Simulation summary

trigonal MgZnSSe (P3m1), antimony substituting for sulfur (SbS) (next to 4 Zn), 1/12 substitution
functional: PBE+D3(BJ)
remark: doubtful: the moment doesn't fit the electron count, so bands are partly filled on this k-mesh
total spin magnetic moment of the cell: 0.777 Bohr magnetons
largest local magnetic moment (spin contribution): 0.381 Bohr magnetons

trigonal cadmium sulfide (CdS) (P-3m1), antimony substituting for cadmium (SbCd), 1/18 substitution
functional: DFT (PBE)
remark: doubtful
total spin magnetic moment of the cell: 0.208 Bohr magnetons
largest local magnetic moment (spin contribution): 0.033 Bohr magnetons

Pb2ZrTiO6 (I4mm), Al substituting for Pb, 1 in 8
functional: DFT (PBE)
remark: doubtful: the moment doesn't fit the electron count, so bands are partly filled on this k-mesh
total spin magnetic moment of the cell: 0.704 Bohr magnetons
largest local magnetic moment (spin contribution): 0.185 Bohr magnetons

ordered Ga0.5Al0.5Te, silicon substituting for gallium (SiGa) in a sheet, -0.8% in-plane biaxial strain, 1 in 9 substituted
functional: DFT (PBEsol)
remark: doubtful
total spin magnetic moment of the cell: 0.999 Bohr magnetons